* monoclinic cadmium mercury zinc sulfide Cd3HgZnS5 (Cm, no. 8): MACE-MPA-0 (machine-learned potential) formation enthalpy -0.57 eV/atom
* AlBN2 (P3m1): GGA-PBEsol lowest zone-centre optic mode frequency (negative when imaginary) 301.5 cm⁻¹, one-third of the trace of the high-frequency dielectric tensor 4.940